Computed values

According to HSE, a near-interface arsenic vacancy in the HfO2/Ga-terminated GaAs(001) stack (1.8 Å from interface 1 toward the GaAs bulk, top cation-terminated (001) GaAs/HfO2 boundary, bonds to 4 Ga) (remark: one site in one model; this method missed its lab check; includes rebonding) has a defect transition level above the valence band of GaAs for charge 0 → -1, without lattice relaxation after the transition of 1.28 eV, a lattice relaxation energy following the vertical 0 → -1 transition of 0.39 eV, a defect transition level above the valence band of GaAs for charge -1 → 0, without lattice relaxation after the transition of 0.52 eV, a lattice relaxation energy following the vertical -1 → 0 transition of 0.37 eV and a ΔQ (0/-1) of 5.9 amu^½ Å.